{"formula": "Li2CuH3", "sg": "C2/c", "xc": "r²SCAN", "field gradient Vzz (Cu) [×10²¹ V/m²]": 3.14, "field gradient's asymmetry (Cu)": 0.30, "quadrupole coupling size (Cu) [MHz]": 16.7, "highest NQR line (Cu) [MHz]": 8.46}
{"formula": "MgCr2O2(PO4)2", "sg": "Fddd", "xc": "r2SCAN+U", "field gradient Vzz (Mg) [×10²¹ V/m²]": 2.28, "field gradient's asymmetry (Mg)": 0.17, "quadrupole coupling size (Mg) [MHz]": 11.0, "highest NQR line (Mg) [MHz]": 3.27, "field gradient Vzz (Cr) [×10²¹ V/m²]": -11.0, "field gradient's asymmetry (Cr)": 0.27}
{"formula": "Fe3Ni12Ru", "sg": "P4/mmm", "xc": "r²SCAN", "field gradient Vzz (Ru) [×10²¹ V/m²]": 0.48, "field gradient's asymmetry (Ru)": 0.00, "quadrupole coupling size (Ru) [MHz]": 5.33, "highest NQR line (Ru) [MHz]": 1.60}
{"formula": "Ba8CuSi16", "sg": "Pm", "xc": "r²SCAN", "field gradient Vzz (Cu) [×10²¹ V/m²]": 10.4, "field gradient's asymmetry (Cu)": 0.45, "quadrupole coupling size (Cu) [MHz]": 55.1, "highest NQR line (Cu) [MHz]": 28.4}
{"formula": "MgVGe", "sg": "P4/nmm", "xc": "r²SCAN", "field gradient Vzz (Mg) [×10²¹ V/m²]": -1.48, "field gradient's asymmetry (Mg)": 0.06, "quadrupole coupling size (Mg) [MHz]": 7.13, "highest NQR line (Mg) [MHz]": 2.14, "field gradient Vzz (V) [×10²¹ V/m²]": -2.44, "field gradient's asymmetry (V)": 0.22}
{"formula": "LiTl2AgSe2", "sg": "Ibam", "xc": "r2SCAN+rVV10", "field gradient Vzz (Ag) [×10²¹ V/m²]": -0.81, "field gradient's asymmetry (Ag)": 0.79, "field gradient Vzz (Se) [×10²¹ V/m²]": 11.4, "field gradient's asymmetry (Se)": 0.83}
{"formula": "Cs2RbGaO3", "sg": "C2/m", "xc": "r²SCAN", "field gradient Vzz (Rb) [×10²¹ V/m²]": -2.64, "field gradient's asymmetry (Rb)": 0.00, "quadrupole coupling size (Rb) [MHz]": 8.52, "highest NQR line (Rb) [MHz]": 4.26, "field gradient Vzz (Ga) [×10²¹ V/m²]": 8.49, "field gradient's asymmetry (Ga)": 0.19}
{"formula": "La2Pd3AuSn4", "sg": "P-4m2", "xc": "r²SCAN", "field gradient Vzz (La) [×10²¹ V/m²]": 3.63, "field gradient's asymmetry (La)": 0.34, "quadrupole coupling size (La) [MHz]": 18.1, "highest NQR line (La) [MHz]": 3.83}
{"formula": "SrCo2AsP", "sg": "I4mm", "xc": "r²SCAN", "field gradient Vzz (Sr) [×10²¹ V/m²]": -2.62, "field gradient's asymmetry (Sr)": 0.00, "quadrupole coupling size (Sr) [MHz]": 19.3, "highest NQR line (Sr) [MHz]": 3.22, "field gradient Vzz (Co) [×10²¹ V/m²]": -1.42, "field gradient's asymmetry (Co)": 0.53}
{"formula": "IrAuZn2", "sg": "I4/mmm", "xc": "r²SCAN", "field gradient Vzz (Zn) [×10²¹ V/m²]": -1.99, "field gradient's asymmetry (Zn)": 0.00, "quadrupole coupling size (Zn) [MHz]": 5.88, "highest NQR line (Zn) [MHz]": 1.76}
{"formula": "Ca2BiRhO6", "sg": "P21/c", "xc": "r²SCAN", "field gradient Vzz (Ca) [×10²¹ V/m²]": -2.84, "field gradient's asymmetry (Ca)": 0.61, "quadrupole coupling size (Ca) [MHz]": 2.80, "highest NQR line (Ca) [MHz]": 0.576, "field gradient Vzz (Bi) [×10²¹ V/m²]": -6.44, "field gradient's asymmetry (Bi)": 0.42}
{"formula": "V6PdSi", "sg": "Pm-3", "xc": "r²SCAN", "field gradient Vzz (V) [×10²¹ V/m²]": -1.70, "field gradient's asymmetry (V)": 0.92, "quadrupole coupling size (V) [MHz]": 2.14, "highest NQR line (V) [MHz]": 0.417, "field gradient Vzz (Pd) [×10²¹ V/m²]": 0.00, "field gradient Vzz (Si) [×10²¹ V/m²]": 0.00}
{"formula": "HgTcO4Cl", "sg": "C2/m", "xc": "r2SCAN+rVV10", "field gradient Vzz (Tc) [×10²¹ V/m²]": 2.56, "field gradient's asymmetry (Tc)": 0.08, "quadrupole coupling size (Tc) [MHz]": 7.97, "highest NQR line (Tc) [MHz]": 1.33, "field gradient Vzz (Cl) [×10²¹ V/m²]": 23.8, "field gradient's asymmetry (Cl)": 0.19}
{"formula": "LaAu3Al2", "sg": "Cmmm", "xc": "r²SCAN", "field gradient Vzz (La) [×10²¹ V/m²]": 7.98, "field gradient's asymmetry (La)": 0.44, "quadrupole coupling size (La) [MHz]": 39.8, "highest NQR line (La) [MHz]": 8.35, "field gradient Vzz (Al) [×10²¹ V/m²]": 0.82, "field gradient's asymmetry (Al)": 0.45}
{"formula": "Zr2Te3", "sg": "R-3", "xc": "r2SCAN+rVV10", "field gradient Vzz (Te) [×10²¹ V/m²]": -2.33, "field gradient's asymmetry (Te)": 0.45}
{"formula": "CaScGa2Al2", "sg": "P-3m1", "xc": "r²SCAN", "field gradient Vzz (Al) [×10²¹ V/m²]": 2.36, "field gradient's asymmetry (Al)": 0.00, "quadrupole coupling size (Al) [MHz]": 8.35, "highest NQR line (Al) [MHz]": 2.51}
{"formula": "CaLa2GaO", "sg": "P4/mmm", "xc": "r²SCAN", "field gradient Vzz (O) [×10²¹ V/m²]": 1.17, "field gradient's asymmetry (O)": 0.00, "quadrupole coupling size (O) [MHz]": 0.724, "highest NQR line (O) [MHz]": 0.217}
{"formula": "KFe2(PO4)2", "sg": "P21/c", "xc": "r2SCAN+U", "field gradient Vzz (K) [×10²¹ V/m²]": 2.46, "field gradient's asymmetry (K)": 0.98, "quadrupole coupling size (K) [MHz]": 3.58, "highest NQR line (K) [MHz]": 2.06}
{"formula": "DyMoO4F", "sg": "P21/c", "xc": "r²SCAN", "field gradient Vzz (Mo) [×10²¹ V/m²]": 5.66, "field gradient's asymmetry (Mo)": 0.76, "quadrupole coupling size (Mo) [MHz]": 3.01, "highest NQR line (Mo) [MHz]": 0.829, "field gradient Vzz (F) [×10²¹ V/m²]": -2.69, "field gradient's asymmetry (F)": 0.74}
{"formula": "KAgSbSe3", "sg": "P21/m", "xc": "r2SCAN+rVV10", "field gradient Vzz (Sb) [×10²¹ V/m²]": -2.79, "field gradient's asymmetry (Sb)": 0.10, "quadrupole coupling size (Sb) [MHz]": 36.6, "highest NQR line (Sb) [MHz]": 11.0}
{"formula": "Mg2ZnF6", "sg": "Pnnm", "xc": "r²SCAN", "field gradient Vzz (Mg) [×10²¹ V/m²]": 0.51, "field gradient's asymmetry (Mg)": 0.71, "quadrupole coupling size (Mg) [MHz]": 2.47, "highest NQR line (Mg) [MHz]": 0.686, "field gradient Vzz (Zn) [×10²¹ V/m²]": -3.26, "field gradient's asymmetry (Zn)": 0.71}
{"formula": "NaAl(SeO4)2", "sg": "C2/m", "xc": "r²SCAN", "field gradient Vzz (Na) [×10²¹ V/m²]": -0.89, "field gradient's asymmetry (Na)": 0.73, "quadrupole coupling size (Na) [MHz]": 2.24, "highest NQR line (Na) [MHz]": 1.22, "field gradient Vzz (Al) [×10²¹ V/m²]": -0.94, "field gradient's asymmetry (Al)": 0.55}
{"formula": "C4H2CsN3O4", "sg": "P21/c", "xc": "r2SCAN+rVV10", "field gradient Vzz (Cs) [×10²¹ V/m²]": -9.01, "field gradient's asymmetry (Cs)": 0.50, "quadrupole coupling size (Cs) [MHz]": 0.747, "highest NQR line (Cs) [MHz]": 0.156}
{"formula": "Ba3B2Se6", "sg": "C2/m", "xc": "r2SCAN+rVV10", "field gradient Vzz (B) [×10²¹ V/m²]": 2.17, "field gradient's asymmetry (B)": 0.27, "quadrupole coupling size (B) [MHz]": 2.13, "highest NQR line (B) [MHz]": 1.08}